Relaxed structures from a DFT study of a vacancy of Ti next to interstitial H in SrTiO3 (I4/mcm)

They can include metastable forms, forms that only their symmetry keeps from distorting, and reference structures, such as a clean host or a free molecule. Many lattices were held, and may come from another functional. Learned potentials proposed many of the starting structures, and made any amorphous part.

A supercell with the defect (1 H, 42 O, 14 Sr and 13 Ti atoms, charge -3), relaxed in r2SCAN:
70
Lattice="2.7589 8.2767 3.9129 -8.2767 2.7589 3.9128 0.0001 -5.5178 7.8257" pbc="T T T"
Ti -0.027 0.013 0.023
O 0.075 -0.036 1.934
Sr -0.153 2.741 2.056
O -1.13 -1.578 3.948
Ti -0.07 -0.016 3.929
O -1.44 1.117 3.862
O -4.276 1.548 3.861
H -3.42 2.005 3.907
O -4.095 4.408 3.947
Ti -0.008 5.493 3.948
O 1.295 7.109 3.865
O -1.114 4.115 3.965
O 1.605 4.34 3.969
O -5.475 0.072 5.848
Sr -0.141 2.723 5.815
Sr -5.456 2.757 5.8
Sr -2.752 5.368 5.786
Sr -0.001 -2.768 5.914
Sr -2.787 0.049 5.851
O 0.068 0.059 5.872
O -5.517 5.617 5.9
O 0.064 5.659 5.875
O -2.713 8.247 5.876
Sr -0.034 8.331 5.888
O -2.767 2.698 6.008
O -4.29 -1.517 7.746
O 1.23 3.975 7.744
O -1.206 -3.977 7.835
O -1.517 -1.174 7.762
Ti -5.558 0.022 7.835
O 1.578 1.256 7.846
O -6.646 1.559 7.804
Ti -2.772 2.695 7.788
O -4.293 4.005 7.819
O -7.023 4.335 7.816
O -1.501 4.325 7.797
Ti -5.56 5.48 7.828
Ti -0.015 5.496 7.847
O -3.921 6.753 7.842
Ti -2.79 8.202 7.804
O -4.229 9.526 7.759
Ti -2.807 -2.753 7.879
Ti -0.014 -0.036 7.852
O -3.938 1.197 7.938
O -1.184 1.566 7.89
O -1.173 7.081 7.857
O -2.74 -2.687 9.65
O 0.062 5.493 9.726
Sr -5.474 -2.739 9.828
O -5.551 0.002 9.775
O 0.048 0.015 9.782
Sr -5.525 2.751 9.774
Sr -0.012 2.763 9.794
O -2.756 2.863 9.832
O -5.443 5.509 9.782
Sr -2.768 5.49 9.794
Sr -5.516 8.284 9.79
Sr -2.76 -0.128 9.884
O -7.076 1.284 11.744
O -1.508 1.279 11.708
O -4.297 1.598 11.718
Ti -2.785 2.749 11.714
O -1.217 4.012 11.732
Ti -5.541 5.501 11.745
O -4.274 7.094 11.698
O -6.761 -1.484 11.76
Ti -5.511 -0.041 11.763
O -3.959 4.334 11.808
Sr -5.528 2.756 13.698
O -5.491 5.617 13.674

A supercell with the defect (1 H, 42 O, 14 Sr and 13 Ti atoms, charge -3), relaxed in HSE06:
70
Lattice="2.7589 8.2767 3.9129 -8.2767 2.7589 3.9128 0.0001 -5.5178 7.8257" pbc="T T T"
Ti -0.028 0.01 0.028
O 0.089 -0.027 1.928
Sr -0.16 2.731 2.057
O -1.433 1.107 3.846
O -1.127 -1.573 3.935
Ti -0.078 -0.019 3.935
O -4.286 1.549 3.876
H -3.421 1.981 3.91
O -1.107 4.126 3.949
O 1.311 7.103 3.875
O 1.6 4.336 3.972
O -4.102 4.425 3.956
Ti -0.009 5.488 3.954
O -5.48 0.066 5.843
Sr -5.461 2.749 5.808
Sr -0.144 2.723 5.823
Sr -2.752 5.367 5.797
Sr -0.002 -2.775 5.912
Sr -2.794 0.044 5.859
O 0.05 0.069 5.867
O -5.537 5.613 5.901
O 0.053 5.646 5.873
O -2.701 8.264 5.877
Sr -0.043 8.322 5.881
O -2.754 2.711 6.028
O -4.274 -1.505 7.729
O 1.247 3.989 7.74
O -1.208 -3.987 7.833
O -1.501 -1.177 7.765
Ti -5.565 0.016 7.841
O 1.576 1.271 7.836
O -6.649 1.544 7.81
Ti -2.772 2.689 7.794
O -4.287 4.023 7.818
O -7.013 4.333 7.824
O -1.487 4.33 7.815
Ti -5.567 5.474 7.832
O -3.922 6.765 7.828
Ti -2.793 8.199 7.809
O -4.224 9.53 7.759
Ti -2.813 -2.756 7.873
Ti -0.017 -0.044 7.857
O -3.942 1.213 7.926
O -1.188 1.565 7.899
Ti -0.015 5.497 7.854
O -1.173 7.079 7.854
O -2.75 -2.688 9.628
O 0.084 5.503 9.719
Sr -5.478 -2.748 9.829
O -5.529 0.002 9.77
O 0.06 0.016 9.774
Sr -5.528 2.744 9.777
Sr -0.013 2.758 9.798
O -2.768 2.856 9.84
O -5.439 5.517 9.781
Sr -2.78 5.486 9.799
Sr -5.519 8.277 9.793
Sr -2.765 -0.127 9.884
O -6.763 -1.475 11.744
O -7.062 1.307 11.72
O -1.497 1.29 11.709
O -4.284 1.598 11.734
Ti -2.792 2.747 11.718
O -1.22 4.024 11.716
Ti -5.55 5.495 11.748
O -4.255 7.088 11.702
Ti -5.511 -0.045 11.771
O -3.966 4.329 11.807
Sr -5.531 2.756 13.703
O -5.501 5.612 13.667

A supercell with the defect (1 H, 42 O, 14 Sr and 13 Ti atoms, charge -3), relaxed in PBEsol:
70
Lattice="2.7589 8.2767 3.9129 -8.2767 2.7589 3.9128 0.0001 -5.5178 7.8257" pbc="T T T"
Ti -0.038 0.014 0.039
O 0.045 -0.124 1.923
Sr -0.187 2.753 2.087
O -1.444 1.114 3.819
O -4.273 1.545 3.771
O 1.317 7.088 3.752
Ti -0.073 -0.022 3.949
H -3.407 1.992 3.925
O -1.124 -1.581 4.023
O 1.612 4.332 3.994
O -4.085 4.419 3.959
Ti -0.023 5.511 3.968
O -1.105 4.113 4.051
O -5.434 0.154 5.837
Sr -5.457 2.749 5.806
Sr -0.152 2.713 5.84
Sr -2.778 5.388 5.794
Sr -0.007 -2.766 5.941
Sr -2.8 0.047 5.865
O 0.107 0.142 5.861
O -5.465 5.692 5.894
O 0.12 5.752 5.869
O -2.726 8.148 5.869
Sr -0.058 8.336 5.903
O -2.791 2.607 6.004
O -4.276 -1.507 7.684
O -1.497 -1.19 7.664
O 1.244 3.977 7.685
O -7.019 4.331 7.732
O -1.489 4.319 7.709
O -4.217 9.529 7.71
O -6.645 1.561 7.819
Ti -2.795 2.695 7.791
O -4.28 4.002 7.778
Ti -5.576 5.49 7.848
Ti -0.031 5.506 7.85
Ti -2.803 8.216 7.826
O -1.209 -3.988 7.867
Ti -2.816 -2.748 7.876
Ti -5.566 0.018 7.85
Ti -0.024 -0.038 7.866
O 1.576 1.264 7.925
O -1.18 1.556 7.917
O -3.924 6.759 7.92
O -1.164 7.073 7.887
O -3.94 1.202 8.012
O -2.702 -2.592 9.639
O 0.047 5.394 9.72
Sr -5.49 -2.722 9.828
O -5.575 -0.08 9.762
O 0.015 -0.093 9.775
Sr -5.54 2.757 9.78
Sr -0.043 2.769 9.802
O -2.704 2.933 9.828
O -5.462 5.418 9.775
Sr -2.788 5.485 9.802
Sr -5.535 8.287 9.805
Sr -2.772 -0.103 9.899
O -4.285 1.596 11.64
O -4.258 7.084 11.613
O -7.048 1.299 11.681
O -1.483 1.283 11.663
Ti -2.806 2.765 11.726
O -6.76 -1.482 11.829
Ti -5.52 -0.043 11.791
O -1.217 4.022 11.808
O -3.95 4.328 11.835
Ti -5.563 5.512 11.769
Sr -5.537 2.749 13.712
O -5.442 5.705 13.662

A supercell with the defect (1 H, 42 O, 14 Sr and 13 Ti atoms, charge -3), relaxed in RPBE:
70
Lattice="2.7589 8.2767 3.9129 -8.2767 2.7589 3.9128 0.0001 -5.5178 7.8257" pbc="T T T"
Ti -0.032 0.015 0.023
O 0.076 -0.044 1.938
Sr -0.144 2.748 2.05
Ti -0.083 -0.009 3.928
O -1.475 1.11 3.856
O -4.288 1.575 3.85
H -3.403 1.985 3.904
Ti -0.019 5.482 3.949
O 1.275 7.124 3.86
O -1.114 -1.595 3.956
O -1.11 4.083 3.975
O -4.062 4.42 3.954
O 1.62 4.355 3.978
O -5.471 0.085 5.85
Sr -0.135 2.724 5.821
Sr -5.455 2.756 5.799
Sr -2.751 5.384 5.791
Sr 0 -2.766 5.915
Sr -2.787 0.046 5.856
O 0.067 0.073 5.872
O -5.514 5.632 5.899
O 0.063 5.672 5.875
O -2.711 8.225 5.875
Sr -0.034 8.322 5.884
O -2.762 2.684 5.985
O -4.311 -1.538 7.743
O 1.208 3.953 7.728
O -1.185 -3.954 7.849
O -1.542 -1.154 7.755
Ti -5.564 0.027 7.832
O -6.63 1.582 7.809
Ti -2.772 2.693 7.773
O -4.313 3.982 7.802
O -1.525 4.344 7.787
O -7.047 4.354 7.809
Ti -5.562 5.48 7.826
Ti -2.787 8.203 7.803
O -4.244 9.509 7.751
Ti -2.809 -2.752 7.895
Ti -0.015 -0.04 7.852
O -3.916 1.177 7.945
O 1.598 1.234 7.854
O -1.165 1.586 7.899
Ti -0.019 5.495 7.851
O -3.902 6.73 7.851
O -1.154 7.099 7.866
O -2.736 -2.673 9.672
O 0.065 5.476 9.731
Sr -5.474 -2.733 9.827
O -5.55 -0.005 9.776
O 0.047 0.001 9.785
Sr -5.525 2.755 9.768
Sr -0.012 2.766 9.796
O -2.757 2.879 9.828
O -5.438 5.493 9.783
Sr -2.767 5.49 9.795
Sr -5.516 8.29 9.787
Sr -2.758 -0.119 9.877
O -7.101 1.257 11.742
O -1.53 1.255 11.697
O -4.321 1.619 11.708
Ti -2.79 2.752 11.71
O -1.193 3.989 11.746
Ti -5.543 5.5 11.745
O -4.296 7.114 11.691
O -6.736 -1.507 11.768
Ti -5.501 -0.047 11.76
O -3.935 4.356 11.824
Sr -5.528 2.755 13.701
O -5.494 5.633 13.675
